Simulation summary

r2SCAN+rVV10 with HSE06 band edges gives Ag(100) deposited on TlF3(010) (remark: this method failed a lab check: a barrier's change between two metals on one substrate) an electron barrier of -0.895 eV and a hole barrier of 4.13 eV. r2SCAN+rVV10 predicts that AlP(110)/SrH2(100) has a work of separation of 1.44 J/m², a shortest distance across of 1.65 Å and an interface dipole of 1.33 eV. r2SCAN gives CdInSn2O6 [R3] a density of 7.06 g/cm³, an energy above competing phases of 113 meV/atom, a cohesive energy of 4.31 eV/atom and a states at Fermi level of 0.09 per eV per atom. r2SCAN+rVV10 gives KMgF3(110)/Ga2AsP(100) [zincblende (110)], fit 2 a work of separation of 0.854 J/m², a shortest distance across of 2.05 Å and an interface dipole of -1.45 eV.